Computed values

| formula | space group | expt. | theory | remark | formation energy per atom [eV per atom] |
|---|---|---|---|---|---|
| ordered ZnSe₀.₅Te₀.₅ | P3m1, no. 156 | - | DFT-PBEsol | - | -0.50 |
| PdNiGe₂ (palladium nickel germanide) | Pmc2₁, no. 26 | - | BLYP | doubtful: it includes the strain energy of another functional's geometry | -0.16 |
| cubic LaH₂ | - | formation enthalpy -48.3 kcal/mol (298 K) | DFT (LDA) | doubtful: it includes the strain energy of another functional's geometry | -0.77 |
| ordered SnS₁.₅Se₀.₅ | R3̄m, no. 166 | - | DFT-PBEsol | - | -0.42 |
| Na₂PtAs₂ (sodium platinum arsenide) | Cmcm, no. 63 | - | DFT-PBE | - | -0.44 |
| W₂SSe₂Te | Cm, no. 8 | - | PET-OMat-S (machine-learned potential) | doubtful: it includes the strain energy of another functional's geometry | -0.47 |
| SeO₃ | Pnma, no. 62 | SeO3 (P-421c): formation enthalpy -163.1 kJ/mol, or -0.4226 eV/atom (298.15 K, solution calorimetry) | DFT-PBEsol | doubtful: it includes the strain energy of another functional's geometry | -0.24 |
| Ga8Te4Se3S | P3m1 | - | PBE+D3(BJ) | - | -0.41 |
| AgReO4 | I41/a | formation enthalpy -736.38 kJ/mol | DFT-PBEsol | doubtful: it includes the strain energy of another functional's geometry | -1.24 |
| wolframite-type TaScO₄ | P2/c, no. 13 | - | MACE-MPA-0+D3(BJ) (machine-learned potential) | - | -3.41 |
| ordered Zr₀.₅Ti₀.₅O₂ | C2/m, no. 12 | ZrTiO4 (Pbcn): formation enthalpy -2024.1 kJ/mol (298 K) | PW91 | doubtful: it includes the strain energy of another functional's geometry | -3.33 |
| CsPbCl₃ (cesium lead chloride) | Amm2, no. 38 | - | PET-MAD-S 1.6 (machine-learned potential) | - | -1.80 |